Calculated properties

1. amorphous Al2O3 surface at a coverage of 7.2 F atoms per nm², surface Al atom (bonded to F and 4 O, and to F of the adsorbate; 3.5 Å below the adsorbate-free surface's top heavy atom) beside reacted NF3 (split into NO (with O from the slab, with no bond to the surface) and 3 × F (on Al)), coverage = 0.90/nm2: PBEsol ΔSCF on r²SCAN+rVV10 geometries (remark: its lab check passed, but had no case like this; one small patch, and a learned potential made the glass; the surface is metastable, as it has a lower form; other products may be lower) core-level Al 2p3/2 binding-energy shift (relative to the substrate's own line) 0.42 eV